formula  case  method  remark  result
amorphous SiO2 with 4.1 OH per nm²  N atom (in C7H20NSi, which has no bond to the surface; bonded to H, 2 C and Si; donating an H bond to O) of reacted SiMe3(NEt2) (turned into C7H20NSi (with H from the slab, with no bond to the surface)), coverage 0.69 per nm²  HSE06 ΔSCF on r²SCAN+rVV10 geometries  not checked against measurements; one small patch, and a learned potential made the glass; the surface is metastable, as it has a lower form; other products may be lower  core-level N 1s binding-energy shift (relative to N bonded to 2 C and Si in gaseous SiMe3(NEt2)) 2.58 eV
beta-Si3N4  Mg–H complex (Mg_{Si}–H_{i}), charge -1, atom: N with 1 H at 1.05 Å, 2 Si at 1.74 Å and 1 Mg at 2.03 Å, 1.0 Å from the defect  HSE06 ΔSCF on r²SCAN geometries  such values missed their lab check  core-level N 1s binding-energy shift (relative to the same site in the perfect crystal) 0.12 eV; core-level N 1s binding-energy shift (relative to the mean over N's sites in the perfect crystal) -0.18 eV